First-principles data

GGA-PBEsol run on Ti4Ta3NbC8 (C2/m), P substituting for C (site 2 of 4), 6.25% P finished: average DOS within approximately ±0.4 eV of the Fermi level = 0.322 states/eV per atom
HSE run on Y2NBi (P4/nmm), (100) surface, 4.5 Å film finished: calculated VBM–CBM gap = 1.23 eV